Computed values

| Compound | Symmetry | Functional | Spin-orbit-induced spin splitting in the valence band [meV] | Spin splitting of the conduction band [meV] |
|---|---|---|---|---|
| ZnN6O14 | Fdd2 | r2SCAN+SOC | 1 | 0.00 |